We ran GFN1-xTB (tight binding) on GaAlAs₂ (space group #8) and found that its volume is 23 Å³/atom.

When FeCdSn2SbAs3 (space group Cm) is calculated with HSE06 (remark: not the ground state), the net moment is 0.5 μB/atom.

When Pb₂HfTiO₆ (space group #44) is calculated with HISS+SOC, the transverse speed of sound in a polycrystal is 2.605 km/s and the elastic Debye temperature is 360.4 K.

We ran r2SCAN+D3(BJ) on Sb₄O₂S₂TeSe (space group #8) (-2% [010] uniaxial strain) and found that its longest distance from S to its first shell of neighbours is 2.439 Å and its mean transverse strain is 0.366 %.

We ran PET-MAD-S 1.6+D3(BJ) (machine-learned potential) on LiHfIrSi (space group #216) and found that its shear modulus (Hill average) is 73.32 GPa, its Young's modulus (Hill average) is 191.4 GPa, its elastic constant C11 is 225.4 GPa, its elastic constant C12 is 133.4 GPa, its elastic constant C44 is 100.3 GPa and its Poisson's ratio (Hill average) is 0.306.

We ran GFN1-xTB (tight binding) on B₄P₂AsSb (space group #115) and found that its hole mass (harmonic mean over directions) is 0.201 m_e, its shear modulus (Hill average) is 114.4 GPa, its Young's modulus (Hill average) is 272.8 GPa, its elastic constant C11 is 323.3 GPa and its elastic constant C12 is 34.71 GPa.

When Ag₂Zn₂In₂TeSe₅ (space group #1) is calculated with PBEsol, the volume is 26 Å³/atom.

We ran PBEsol on CoPd₅ (space group #189) ((101̄0)-plane biaxial strain: +0.75%) and found that its lattice constant c is 4.461 Å, its density is 11.53 g/cm³, its mean distance to the nearest neighbour is 2.668 Å, its shortest distance from Co to its first shell of neighbours is 2.685 Å, its longest distance from Co to its first shell of neighbours is 2.725 Å and its strain normal to the (10-10) plane is -0.719 %.